- gaseous TaCl(OH)⁻, triplet, anion of: chloro(hydroxo)tantalum: ωB97X-D3(BJ) (remark: a ground state's spin is unsure) Hirshfeld charge on the Ta atom -0.39 e, Hirshfeld charge on the Cl atom -0.37 e, Hirshfeld charge on the hydroxo ligand -0.25 e, Hirshfeld spin population on the Ta atom 1.99, Hirshfeld spin population on the Cl atom 0.01, Hirshfeld spin population on the hydroxo ligand 0.00
- amorphous SiO₂ with 4.1 OH/nm², reaction O-SiMe(OMe)2* + H2O → O-SiMe(OH)(OMe)* + MeOH (co-reactant's ligand exchange; following O-H* + SiMe(OMe)3 → O-SiMe(OMe)2* + MeOH; the grafted Si is bonded to one O of the surface), lateral cell area of 1.45 nm²: transition-state theory on ωB97M-V//r²SCAN+rVV10 (remark: r2SCAN+rVV10 missed its lab check on barriers; one patch of a glass that a learned potential made) log10 of the rate constant of crossing the barrier in s⁻¹ (from the adsorbed state, 300 °C) 1.6, log10 of the rate constant of crossing the barrier in s⁻¹ (from the adsorbed state, 400 °C) 3.0